DFT results

- Au6PdTi (C2/m): r2SCAN+D3(BJ) density of states within about 0.4 eV of the Fermi energy 0.552 states/eV per atom
- B2 AlCo: HSE06 density of states within about 0.4 eV of the Fermi energy 0.259 states/eV per atom
- CuNi2Pt4Co (P4mm), Mn atom occupying a Ni lattice site (site 2 of 2), 25% Mn: r2SCAN density of states within about 0.4 eV of the Fermi energy 0.827 states/eV per atom, spin polarization ratio near the Fermi energy -39.90 %, net spin magnetic moment per cell 12.87 μB, largest atomic spin magnetic moment 3.828 μB
- GaIn4Mg5 (P4/mmm), neutral missing Ga atom, 40-atom cell: PBEsol density of states within about 0.4 eV of the Fermi energy 0.410 states/eV per atom
- Ta2TiC2 (C2/c): r2SCAN density of states within about 0.4 eV of the Fermi energy 0.478 states/eV per atom
- Al3V2 (C2/m): mBEEF density of states within about 0.4 eV of the Fermi energy 0.424 states/eV per atom
- TiZrSi4 (P-1): PBEsol density of states within about 0.4 eV of the Fermi energy 0.279 states/eV per atom
- Ti8C3N2 (C2/m), Pb substituting for Ti (next to 3 C and 1 N), 1 in 16: PBEsol density of states within about 0.4 eV of the Fermi energy 0.522 states/eV per atom
- Zn3AuSr2 (Fmmm), Cd atom occupying a Zn lattice site (site 2 of 2), 1 in 18: r2SCAN+D3(BJ)-ATM density of states within about 0.4 eV of the Fermi energy 0.589 states/eV per atom
- InCu3 (C2/m): r2SCAN density of states within about 0.4 eV of the Fermi energy 0.272 states/eV per atom
- Al3Cu2Sr (Cmcm), Si atom occupying an Al lattice site (7-fold site), 1 in 12: HSE06 density of states within about 0.4 eV of the Fermi energy 0.175 states/eV per atom
- In7N3P3As (Cm), C atom occupying a P lattice site (site 1 of 3), 1 in 6: HSE06 density of states within about 0.4 eV of the Fermi energy 0.101 states/eV per atom
- FeRuMgP2 (I-4m2): OFR2 density of states within about 0.4 eV of the Fermi energy 0.530 states/eV per atom
- Ni2Ge (P63/mmc), Cr substituting for Ge, 25% Cr: MS-PBEl density of states within about 0.4 eV of the Fermi energy 0.679 states/eV per atom, spin polarization ratio near the Fermi energy 2.12 %, net spin magnetic moment per cell 3.926 μB, largest atomic spin magnetic moment 2.798 μB
- BiWSc2O8 (Cmmm): HSE06 density of states within about 0.4 eV of the Fermi energy 0.101 states/eV per atom
- Ni8Y3La (Cm): mBEEF density of states within about 0.4 eV of the Fermi energy 0.626 states/eV per atom
- Sc6MnAs2 (P-62m), neutral H interstitial, 27-atom cell: r2SCAN+rVV10 density of states within about 0.4 eV of the Fermi energy 0.798 states/eV per atom
- Cu4Au2Pt (I4/mmm): PBEsol density of states within about 0.4 eV of the Fermi energy 0.339 states/eV per atom
- PdPtSc2 (Fm-3m), neutral Pd-on-Pt antisite, 32-atom cell: TM density of states within about 0.4 eV of the Fermi energy 0.665 states/eV per atom
- InPd3Nb12 (Pmmm), neutral missing Nb atom (site 5 of 5), 32-atom cell: PBEsol density of states within about 0.4 eV of the Fermi energy 1.034 states/eV per atom
- hexagonal Cr2N, Al atom occupying a Cr lattice site, 1 in 18: LDA density of states within about 0.4 eV of the Fermi energy 1.015 states/eV per atom
- Si7C (Pm), P atom occupying a Si lattice site (site 5 of 7), 1.79% P: HSE06 (remark: doubtful: the cell isn't fully relaxed) density of states within about 0.4 eV of the Fermi energy 0.086 states/eV per atom
- Ag2CuAl2 (R3m): r2SCAN density of states within about 0.4 eV of the Fermi energy 0.279 states/eV per atom
- ZnRuSr2O6 (I4/m), neutral missing O atom (6-fold site), 40-atom cell: r2SCAN density of states within about 0.4 eV of the Fermi energy 0.252 states/eV per atom, spin polarization ratio near the Fermi energy 97.19 %, net spin magnetic moment per cell 10 μB, largest atomic spin magnetic moment 1.573 μB